DFT results

## TeS2 (space group P-3m1)
LDA results
remark: doubtful: it includes the strain energy of another functional's geometry
relative total energy (P212121 phase taken as zero): -174.5 meV per atom